DFT results

At the PBE+D3(BJ) level, a 2D sheet of MoReS2Te2 (Cm) (1 layer) shows a density of states within about 0.2 eV of the Fermi energy of 0.441 states/eV per atom.
According to r2SCAN, the (11-20) surface of GaBSb2 (R3m) (6.0 Å film) (remark: doubtful) has a density of states within about 0.2 eV of the Fermi energy of 0.073 states/eV per atom.
According to PBE, the (100) surface of NbNiAl2 (I-4m2) (5.7 Å film) has a density of states within about 0.2 eV of the Fermi energy of 0.734 states/eV per atom.
According to PBEsol, RhCo (R-3m) has a density of states within about 0.2 eV of the Fermi energy of 1.516 states/eV per atom, a mean Fermi velocity ⟨vF⟩ of 3.566 10⁵ m/s, a spin polarization near EF of -16.05 % and a maximum local spin moment of 1.733 Bohr magnetons.
According to PBEsol, the (0001) surface of Ta2WCo9 (R-3m) (18.4 Å film) has a density of states within about 0.2 eV of the Fermi energy of 1.141 states/eV per atom.
According to MS2, the (110) surface of indium (Im-3m) (13.5 Å film) (remark: doubtful) has a density of states within about 0.2 eV of the Fermi energy of 0.522 states/eV per atom.
According to r2SCAN, a thin (001)-oriented layer of nickel monosilicide (about 11 Å thick) has a density of states within about 0.2 eV of the Fermi energy of 0.350 states/eV per atom.
At the LDA level, MgCd (Pmma) shows a density of states within about 0.2 eV of the Fermi energy of 0.336 states/eV per atom.
At the PBE level, a 2D sheet of BiTaS4 (Cm) (4 layers) (remark: doubtful) shows a density of states within about 0.2 eV of the Fermi energy of 0.282 states/eV per atom.
At the WC level, the (010) surface of HfTiSi4 (Amm2) (7.2 Å film) shows a density of states within about 0.2 eV of the Fermi energy of 0.711 states/eV per atom.
According to PBEsol, the (100) surface of TiGeSi (Fdd2) (6.2 Å film) has a density of states within about 0.2 eV of the Fermi energy of 0.777 states/eV per atom.
At the PBE level, the (010) surface of Ni2Si (Pnma) (3.7 Å film) shows a density of states within about 0.2 eV of the Fermi energy of 0.973 states/eV per atom.